| compound | symmetry | case | theory | remark | ²⁷Al Fermi contact coupling A_iso [MHz] | ²⁷Al anisotropic hyperfine constant b (A∥ = a + 2b) [MHz] |
|---|---|---|---|---|---|---|
| AlN | - | Mg–vacancy defect pair (MgAl–VAl), charge 0, spin 1, about Cs symmetry, nucleus: Al with 4 N at 1.87 to 1.88 Å, 5.11 Å from the atom with the most spin, mean of 2 alike | r2SCAN on HSE06 geometries | the ground state is unsure; may be spin-contaminated; the isotropic part lacks core polarization | -14.9 | 0.55 |
| α-Al2O3 | R-3c | F–Zn defect pair (FO–ZnAl), charge -1, spin 1/2, about C1 symmetry, nucleus: Al with 5 O at 1.81 to 2.02 Å and 1 F at 2.10 Å, 2.84 Å from the atom with the most spin | PBEsol on HSE06 geometries | this charge is never the stable one; the isotropic part lacks core polarization | 66.8 | 3.43 |